DFT results

We ran ωB97M-V//ωB97X-D3(BJ) on the gas-phase electron-impact dissociative ionization PH(NH₂) + e⁻ → H⁺ + P(NH₂) + 2e⁻ (remark: not checked against measurements; a structure keeps a stray imaginary mode; a ground state's spin is unsure) and found that its thermochemical threshold energy at 0 K is 16.73 eV. We ran B2GP-PLYP-D3(BJ)//ωB97X-D3(BJ) on the gas-phase dissociative electron attachment e⁻ + SiHMe(OEt) → SiH(OEt) + CH3⁻ (remark: not checked against measurements) and found that its thermochemical threshold energy at 0 K is 2.28 eV. When the gas-phase ion-pair formation e⁻ + InMe(NH3) → InMe⁻ + NH3⁺ + e⁻ is calculated with CCSD(T)//ωB97X-D3(BJ) (remark: not checked against measurements), the thermochemical threshold energy at 0 K is 10.29 eV. We ran ωB97M-V//ωB97X-D3(BJ) on the electron-impact fragmentation of InH(OH) gas into the positive ion InH⁺ and the negative ion OH⁻ (remark: not checked against measurements) and found that its thermochemical threshold energy at 0 K is 8.73 eV. We ran ωB97M-V//ωB97X-D3(BJ) on the reaction MoSF₂(g) + e⁻ → MoF₂⁺(g) + S⁻(g) + e⁻ (remark: not checked against measurements; unsure, as CCSD(T) disagrees) and found that its thermochemical threshold energy at 0 K is 11.05 eV. When the gas-phase ion-pair formation e⁻ + Sn(OH)(OiPr) → Sn(OiPr)⁺ + OH⁻ + e⁻ is calculated with ωB97M-V//ωB97X-D3(BJ) (remark: not checked against measurements), the thermochemical threshold energy at 0 K is 8.67 eV. We ran ωB97M-V//ωB97X-D3(BJ) on the gas-phase electron-impact dissociative ionization e + Co₂(CO)₈ → Co(CO)₄⁺ + Co(CO)₄ + 2e (remark: not checked against measurements; far from the other functionals; the double hybrid and the other functionals disagree; a ground state's spin is unsure) and found that its thermochemical threshold energy at 0 K is 7.60 eV. We ran ωB97M-V//ωB97X-D3(BJ) on the gas-phase dissociative electron attachment e⁻ + SiCl2(NEt2) → SiCl2 + NEt2⁻ (remark: not checked against measurements) and found that its thermochemical threshold energy at 0 K is 1.43 eV.